S penetration into stepped Ir(211), S areal density 1.4 nm⁻², initial state: most stable surface site, final state: most stable subsurface site no deeper than 2.15 Å / rev-vdW-DF2 (remark: not checked against measurements; the saddle leads to a state with a displaced host atom) / overall barrier height excluding zero-point energy: 4.18 eV / ZPE-corrected barrier minus uncorrected barrier: -0.02 eV / pre-exp. factor (300 °C): 5.2e+12 s⁻¹
the reaction ZrCpCl3* + H* → ZrCl3* + CpH* on Si-terminated ZrSi2(021) (axes c < a < b) / optB88-vdW//rev-vdW-DF2 (remark: this method puts whole depositions too far uphill) / ΔE of reaction with adsorbates at infinite separation: 0.20 eV
Mo/o-HfO2/Mo stack in short circuit ((001)-oriented Pca2_1 film, (110)-oriented metal), 8 cation planes thick, bcc Mo strained to fit the film, abrupt single-domain model, polarization counted from cubic fluorite, with 1/2 O added and 1/2 H added for each outermost cation at its top interface, polarized toward the top interface / r2SCAN+rVV10 (remark: not checked against measurements) / out-of-plane polarization P_z of the film's central structure, evaluated at zero field with cubic fluorite as the reference: 53.2 μC/cm² / electric displacement field at the center of the film: 52.8 μC/cm² / mid-film ε_⊥ (vs. bulk clamped to the film's in-plane lattice): 0.0 % / bulk value of the average out-of-plane cation–anion polar shift: 0.29 Å
rutile (TiO2), Ru substituting for Ti, spin-polarized, total moment 2 μB at charge state +2 and 3 μB at charge state +1 / DD-r2SCAN (remark: depends on the cell's size; the host itself traps this carrier about as well) / (+2/+1) double donor level above the valence band: 0.49 eV / (+2/+1) double donor level below the conduction band: 2.99 eV
β-Si3N4(0001) with 6.0 NH2 and 6.0 NH per nm², reaction N-H* + YCp3 → N-Y(C5H5)2* + CpH (first ligand exchange), 1.50 nm² cell / r2SCAN+rVV10 / ε_HOMO of the starting slab relative to the vacuum level: -4.24 eV / energy of the slab's lowest unoccupied state relative to the vacuum level before reaction: -0.54 eV / change in the slab's outward dipole per supercell on going from the initial surface to the saddle point: -0.13 e Å / net Hirshfeld charge on the reacting N centre at the saddle point: -0.38 e
SiH3SiHSiH3 on Si-terminated Mo3Si(110) with 3.7 preadsorbed PF3 per nm², 1.35 nm² surface supercell / optB88-vdW//rev-vdW-DF2 (remark: the same calculation in rev-vdW-DF2 missed its lab check on clean surfaces; the layer rearranges into a higher form than its reference, and a lower one may exist; an adsorbate has partly split) / change in adsorbate binding energy from the clean surface (positive = weakened, negative = strengthened): 0.69 eV
cubic BN (F-43m) with Cd on 6.25% of the B sites (5.3×10²¹ cm⁻³), periodic array of neutral dopants, at the undoped r2SCAN lattice, no spin-orbit coupling / r²SCAN (remark: not checked against measurements; its carriers are neither clearly free nor bound; the valence band edge is ill-defined) / computed centre of gravity of the majority-spin impurity band in the band gap above the top of the valence band: 0.28 eV / computed in-gap impurity band minimum above the VBM (majority spin): 0.10 eV / computed E_top − E_VBM of the majority-spin in-gap impurity band: 0.62 eV / occupied fraction of the impurity-derived majority-spin gap states: 100 % / Cd-projected weight of the in-gap impurity band (majority spin): 20 % / combined contribution of the sites adjacent to the Cd dopant to the spin-majority defect band in the gap: 43 %
gas-phase dissociation Hf(NH2)(NMe2)⁺ → Hf(NH2) + NMe2⁺ (rearranged) / ωB97M-V//ωB97X-D3(BJ) (remark: not checked against measurements) / energy of dissociation at 0 K: 3.52 eV
polar orthorhombic (Pca21) HfO2 with Ca on 3.12% of the cation sites and W on 3.12% of the cation sites, stress-free, one quasi-random Hf30CaWO64 cell / HSE06 (remark: not checked against measurements) / B_H: 199 GPa / G_H: 111 GPa
4H-SiC(000-1), with one F on each top C atom, etch step (*Si)3CF + HF(g) → (*Si)2CHF + *SiF (HF breaking the C-Si back bond), 0.98 nm² cell / r2SCAN+rVV10 (remark: on the hexagonally stacked one of this polytype's two terraces; other bonds change too; charges from the smooth valence density) / Bader charge Q_B (reacting Si, TS): 2.70 e / Bader charge Q_B (reacting C, TS): -1.29 e / Bader charge Q_B (reacting F, TS): -0.76 e / Bader charge Q_B (reacting H, TS): 0.34 e
Si-N bond scission by aqueous HF in SiF3-NHSiH3 (a model cluster for Si3N4), associative pathway, 6 additional explicit waters, etchant concentration 1 mol/L / PBE0-D3(BJ)/SMD//B3LYP-D4 (remark: this method missed its lab check; the change with temperature is unreliable; ωB97M-V's Si-N barriers are far below those from measured etch rates) / log10 k (Eyring, per bond, k in s⁻¹, 80 °C, 1 M etchant): 5.9
monoclinic HfO2, S substituting for O adjacent to Si substituting for Hf, 0 charge state, on the oxygen site with 4 hafnium neighbors between 2.14 and 2.25 Å / r²SCAN / Bader charge of one O atom 4.0 Å from the defect center: -1.35 e / Bader charge of one Hf atom 4.1 Å from the defect center: 2.64 e
Ge(001)-(2×1), bare except at the reaction site, reaction NH* → N* + H* (decomposition of an adsorbed fragment; the group's H moves to a surface Ge atom that is bonded to its site) bridging neighbouring atoms of two dimers in one row (Ge and Ge), surface cell area 2.56 nm² / rev-vdW-DF2//r2SCAN+rVV10 (remark: not checked against measurements; the surface rearranged as it relaxed) / reaction energy: 1.04 eV
SiHI2 on Si-terminated CoSi2(111) with 6.3 preadsorbed CH2CHCH2 per nm², 1.12 nm² surface supercell / r2SCAN+rVV10//rev-vdW-DF2 (remark: the same calculation in rev-vdW-DF2 missed its lab check on clean surfaces; the surface itself rearranges; only a state on top of the layer, and a chemisorbed one may have been missed; the search may have missed a lower arrangement of the layer) / energy of formation from HI(g), SiH4(g) and H2(g): -0.53 eV
Si(100)-(2×1), with one F on each dimer atom, etch step F(g) → F (on the site's own Si), with the surface's Si-Si parted (the first reaction of F• near the Si-Si dimer bond of (*Si)2(*SiF)SiF; biaxially strained by -2%), 1.14 nm² cell / rev-vdW-DF2//r2SCAN+rVV10 (remark: r2SCAN+rVV10 missed its lab check on barriers; a barrierless path may exist; another bond may react more easily; semilocal DFT tends to lower or remove radicals' barriers; the etchant has already bound at the start; the saddle covers only part of the step; the saddle may be that of another motion) / reverse barrier: 0.56 eV
an antiparallel bilayer of CdI2-type ZnBr2 on HfSe2 in AbC AcB stacking, sites lettered from the bottom, anions in capitals, strained to a common lattice / HSE06 on r2SCAN+rVV10 geometries (remark: not checked against measurements) / computed VBM–CBM gap: 1.25 eV
rutile GeO2 (P42/mnm), Hg on Ge's site, net spin 0 μB at charge +2 and 1 μB at charge +1 / HSE06 (remark: such energies were too low in their lab check) / vertical photoluminescence energy for electron capture at charge +2: 2.83 eV / vertical hole photoionization energy of the defect in charge state +2: 0.94 eV
the transition state for diffusion of N into the Al-terminated RuAl(100) surface, the most weakly bound atom of an adsorbed layer of 5.6 N atoms/nm² (4 per cell), with the others left on the surface, between its most stable site on the surface and that up to 2.15 Å deep / rev-vdW-DF2 (remark: the saddle leads to a state with another adatom moved) / maximum displacement d_max of any host atom in response to all N in the supercell: 1.32 Å / substrate deformation energy per supercell caused by all its N atoms: 4.05 eV
amorphous indium zinc oxide with an atomic In:Zn ratio of 5:1, O atom (bonded to 2 In and 1 Zn; 3.56 Å from the defect) at interstitial H (charge -1; as a hydroxyl; nearest metals Zn at 2.2 Å, In at 2.4 Å, In at 2.5 Å, In at 2.7 Å and In at 3.1 Å) / r²SCAN (remark: not checked against measurements; a learned potential made the glass; the structure isn't a minimum in HSE06; it may ionize in a larger cell; metals trap two of the electrons, and in HSE06 such forms are almost never as stable as charge +1; includes a lasting rearrangement of the glass; without the cell's charged background, about 0.2 eV higher per unit of positive charge; with the core hole its sign may differ) / initial-state contribution to the O 1s binding energy shift from the average over O atoms in the defect-free film: -0.29 eV / O 1s binding energy shift in the initial-state approximation, relative to the same atom without the defect: -0.11 eV
amorphous indium zinc oxide with an atomic In:Zn ratio of 1:2, Zn atom (bonded to 4 O; 3.66 Å from the defect) at an O vacancy with one H 4.2 Å away (charge -1; as H on metal; the missing O was bonded to 2 In and 2 Zn; the metals nearest to the vacant site are In at 1.6 Å, Zn at 2.0 Å, Zn at 2.5 Å, In at 3.1 Å and Zn at 3.3 Å) / r²SCAN (remark: not checked against measurements; a learned potential made the glass; it may ionize in a larger cell; metals trap two of the electrons, and in HSE06 such forms are almost never as stable as charge +1; without the cell's charged background, about 0.2 eV higher per unit of positive charge; with the core hole its sign may differ) / initial-state contribution to the Zn 1s binding energy shift from the average over Zn atoms in the defect-free film: 0.01 eV / Zn 1s binding energy shift in the initial-state approximation, relative to the same atom without the defect: 0.02 eV
cleavage of hydrogen from surface-bound CH3N(CH3)CH2CH2NCH2, with CH3N(CH3)CH2CH2NCH and H both staying adsorbed, on Ni2Al3(10-11) terminated by aluminum / harmonic transition-state theory on rev-vdW-DF2 (remark: this method missed its lab check on barriers) / 200 °C forward rate constant, log10(k/s⁻¹): 6.7 / 300 °C forward rate constant, log10(k/s⁻¹): 7.8 / 400 °C forward rate constant, log10(k/s⁻¹): 8.6 / log10 of the reverse rate constant in s⁻¹ at 300 °C, per site at unit coverages: 4.8 / log10 of the reaction probability per gas-surface collision at 300 °C: 0.0
germanium dangling bond back-bonded to three germanium atoms near the interface of GeO2 with Ge(111), 0.9 Å into the Ge from interface 2, total charge 0, reaction: Ge• + H2 → Ge-H + H / LC-ωPBE + transition-state theory with a kT/h prefactor (remark: one path at one site in one model; the released atom ends up bonded, not free; not checked against measurements) / log10(k_forward [s⁻¹]), ZPE included, at 125 °C: -1.3 / log10(k_forward [s⁻¹]), ZPE included, at 400 °C: 4.7 / log10 k_r (s⁻¹, ZPE-corrected, T = 125 °C): 5.2 / log10 k_r (s⁻¹, ZPE-corrected, T = 400 °C): 8.6
zinc-blende ZnS, Ni at an interstitial site / DD-RSH-CAM / nearest-neighbour Ni–S distance, charge state +2: 2.33 Å / nearest-neighbour Ni–S distance, charge state +1: 2.35 Å
monoclinic InGaZnO4 (P2/m, no. 10), W substituting for In adjacent to a Zn vacancy, Ga and Zn ordered in rows, charge 0, spin 1/2, on the In site with 6 O at a mean 2.19 Å, about C1 symmetry, nucleus: Ga with 5 O at 1.86 to 2.04 Å, 3.15 Å from the atom with the most spin / HSE06 (remark: sensitive to the k-mesh) / ⁶⁹Ga quadrupole coupling constant: 20.7 MHz / η_Q: 0.71 / spin-up minus spin-down electron count in the atom's Voronoi cell: 0.010 electrons / s-orbital spin population in the atom's PAW sphere: 0.008 electrons / integrated p spin density inside the atomic PAW sphere: 0.004 electrons
SiH3Cl* → SiH2Cl* + H* step on a NiSi(111) slab with Ni/Si termination and 1.9 Me-amd per nm² already adsorbed, 1.54 nm² cell, Me-amd: N,N'-dimethylacetamidinate / r2SCAN+rVV10//rev-vdW-DF2 (remark: the same calculation in rev-vdW-DF2 missed its lab check on clean surfaces' barriers; an adsorbed state may be short-lived; the layer rearranges into a higher form than its reference, and a lower one may exist; the search may have missed a lower arrangement of the layer; the barrier may be too low, as DFT didn't follow the whole path; getting through the layer probably has a higher barrier) / E_TS − E_IS, with the adsorbed reactant as initial state: 0.06 eV
amorphous gallium zinc oxide with an atomic Ga:Zn ratio of 5:1, O atom (bonded to 3 Ga; 3.00 Å from the defect) at an O vacancy (charge +2; the missing O was bonded to 3 Ga; nearest metals Ga at 2.1 Å, Ga at 2.6 Å, Ga at 2.7 Å, Ga at 2.9 Å and Ga at 3.8 Å) / HSE06 on r2SCAN geometries (remark: such values missed their lab check; a learned potential made the glass; includes a lasting rearrangement of the glass) / ¹⁷O quadrupole coupling C_Q (eQV_zz/h): 4.46 MHz
α-quartz SiO2 (P3221, no. 154), S substituting for O adjacent to Li at an interstitial site, spin-polarized, total moment 0 μB at charge state +1 and 1 μB at charge state 0 / HSE06 (remark: a lower electronic state was found; one charge is never the lowest (negative U); the pair isn't bound at some charges; one vibration describes it poorly; such values missed their lab check) / Huang-Rhys parameter for charge state +1, from the relaxed geometry of charge state 0: 92 / ħω_eff, charge state q = +1, along the +1/0 configuration coordinate: 49 meV / ħω_eff, charge state q = 0, along the +1/0 configuration coordinate: 35 meV / emission bandwidth at 0 K for hole capture by a center of charge 0: 0.60 eV
single interstitial Ga atom in a-Ni60Nb40, largest-void insertion with ionic relaxation, mean of the per-site values / RPBE on r2SCAN geometries (remark: the same calculation in r2SCAN missed its lab check; a learned potential made the glass; single hops understate the barrier to diffusion) / lowest hopping barrier (single jump): 1.10 eV
a-In–Ga–Zn–O with cation ratio In:Ga:Zn = 3:2:1, O atom (bonded to 1 In and 2 Ga; 2.83 Å from the defect) at an O vacancy (charge 0; the missing O was bonded to 1 In, 1 Ga and 1 Zn; nearest metals Zn at 1.6 Å, Ga at 1.6 Å, In at 2.2 Å, Ga at 3.2 Å and Ga at 3.7 Å) / r²SCAN (remark: not checked against measurements; a learned potential made the glass; with the core hole its sign may differ) / initial-state contribution to the O 1s binding energy shift from the average over O atoms in the defect-free film: 0.24 eV / O 1s binding energy shift in the initial-state approximation, relative to the same atom without the defect: 0.04 eV
amorphous In-Zn oxide (In:Zn = 2:1), O atom (bonded to 3 In and 1 Zn; 3.16 Å from the defect) at an O vacancy holding one H (charge -1; as H on metal; the missing O was bonded to 2 In and 1 Zn; nearest metals In at 1.4 Å, In at 2.0 Å, Zn at 3.1 Å, Zn at 3.2 Å and In at 3.7 Å) / r²SCAN (remark: not checked against measurements; a learned potential made the glass; metals trap two of the electrons, and in HSE06 such forms are almost never as stable as charge +1; includes a lasting rearrangement of the glass; without the cell's charged background, about 0.2 eV higher per unit of positive charge; with the core hole its sign may differ) / initial-state contribution to the O 1s binding energy shift from the average over O atoms in the defect-free film: -0.05 eV / O 1s binding energy shift in the initial-state approximation, relative to the same atom without the defect: -0.20 eV
one CH4 molecule + free-standing holey graphene (six-atom ring vacancy, 6 rim atoms each decorated with a single H), TS geometry for crossing the membrane / r2SCAN+rVV10 / enlargement of the opening, measured as the mean in-plane movement of the guest's nearest neighbours away from it: 0.15 Å
amorphous Ga-Zn oxide (Ga:Zn = 1:5), O atom (bonded to 3 Ga; 2.74 Å from the defect) at an O vacancy holding two H (charge 0; as two H on metals; the missing O was bonded to 2 Ga and 1 Zn; nearest metals Ga at 1.8 Å, Zn at 2.0 Å, Ga at 2.8 Å, Zn at 3.2 Å and Zn at 3.3 Å) / r²SCAN (remark: not checked against measurements; a learned potential made the glass; includes a lasting rearrangement of the glass; with the core hole its sign may differ) / initial-state contribution to the O 1s binding energy shift from the average over O atoms in the defect-free film: 0.55 eV / O 1s binding energy shift in the initial-state approximation, relative to the same atom without the defect: 0.22 eV